{"compound": "Sc6WSi7", "space_group": "C2", "system": "middle pair", "method": "SevenNet-l3i5 (machine-learned potential)", "pair binding energy (negative = bound) [eV]": -0.152}
{"compound": "Ta₂W₄PS₉Se₂", "space_group": "No. 1", "system": "close pair", "method": "r²SCAN", "remark": "doubtful: it includes the strain energy of another functional's geometry", "pair binding energy (negative = bound) [eV]": -0.977}
{"compound": "Cd₄P₇Te", "space_group": "No. 1", "system": "close pair", "method": "rev-vdW-DF2", "remark": "doubtful: it includes the strain energy of another functional's geometry", "pair binding energy (negative = bound) [eV]": -1.327}
{"compound": "Mg11ScB4N12", "space_group": "Cm", "system": "far pair", "method": "HSE06", "remark": "doubtful: it includes the strain energy of another functional's geometry", "pair binding energy (negative = bound) [eV]": -0.419}
{"compound": "Ti4Nb4Mo7Pb", "space_group": "Imma", "system": "far pair", "method": "GGA-PBEsol", "remark": "doubtful", "pair binding energy (negative = bound) [eV]": 0.448}
{"compound": "Ta4Ir4Al7Pb", "space_group": "C2/m", "system": "far pair", "method": "HSEsol", "remark": "doubtful: it includes the strain energy of another functional's geometry", "pair binding energy (negative = bound) [eV]": 0.009}
{"compound": "Nb-Al compound NbAl₈", "space_group": "No. 12", "system": "middle pair", "method": "r²SCAN", "remark": "doubtful: the cell, or its vacuum, may be too small for this result", "pair binding energy (negative = bound) [eV]": 0.002}
{"compound": "indium silver telluride (InAg₈Te₆)", "space_group": "No. 1", "system": "close pair", "method": "GGA-PBEsol", "remark": "doubtful: the cells may differ in a second way, such as a distortion that only some of them made, so their differences needn't come from the stated change", "pair binding energy (negative = bound) [eV]": -0.140}